DFT results

According to HSE06, NbV₂ intermetallic (No. 141) has a density of states within about 0.4 eV of the Fermi level of 1.057 states/eV per atom. According to r2SCAN, Cd4Zn3S6Se (R3m) (at 1 GPa) has a lowest optical phonon at the zone centre (negative if imaginary) of 23.49 cm⁻¹. According to PBEsol, Ir5Cd (P4/mmm) has a density of states within about 0.2 eV of the Fermi level of 0.917 states/eV per atom, a shear modulus (Hill average) of 136.8 GPa, a Young's modulus (Hill average) of 354.6 GPa, an elastic constant C11 of 559.0 GPa, an elastic constant C12 of 151.6 GPa and an elastic constant C13 of 194.1 GPa. At the PBEsol level, AgCu intermetallic (No. 221) (remark: doubtful) shows a mean Fermi velocity of 10.63 10⁵ m/s. According to PBEsol+SOC, CuSiO3 (Pmma) (+1.5% uniaxial strain along [010]) (remark: not the ground state) has a magnetic moment of 0.2 μB per atom. At the r2SCAN level, AuClI₂Rb₄ (No. 10) shows a lattice constant a of 8.683 Å, a lattice constant b of 5.007 Å, a lattice constant c of 8.703 Å, a density of 3.852 g/cm³, a mean distance to the nearest neighbour of 3.478 Å and a β of the conventional cell of 109.4 °. At the r2SCAN+SOC level, ordered Ga₀.₅Al₀.₅As₀.₅Sb₀.₅ (No. 25) (remark: doubtful: it includes the strain energy of another functional's geometry) shows a formation energy of -0.4 eV per atom. According to LAK, Ta2AgCu (P4mm) has a formation energy of 0.3 eV per atom. According to PBEsol+DMFT, Fe₃GaN (iron gallium nitride) (No. 221) has a largest lasting moment of a d shell in the paramagnet of 0.949 μB, a largest instantaneous moment of a d shell of 1.959 μB and a mass enhancement of the quasiparticles of 2.412. At the PBEsol level, Gd₆O₁₂Te (No. 148) shows a lattice constant a of 9.865 Å, a lattice constant c of 9.427 Å, a density of 7.920 g/cm³, a mean distance to the nearest neighbour of 2.123 Å and a mean distance from Gd to its 7 nearest neighbours of 2.370 Å. At the HSE06+BSE level, lithium gallium selenide (No. 122) shows a refractive index at 589 nm with excitons of 2.650. At the r2SCAN level, ordered Al₀.₅Ga₀.₅P₀.₃₇₅As₀.₅Sb₀.₁₂₅ (No. 6) shows a hole mass (harmonic mean over directions) of 0.259 m_e, a highest zone-centre vibration of the computed cell of 437.9 cm⁻¹ and an energy of mixing from Ga8P3As4Sb and Al8P3As4Sb in the Pm structure of 3.935 meV/atom.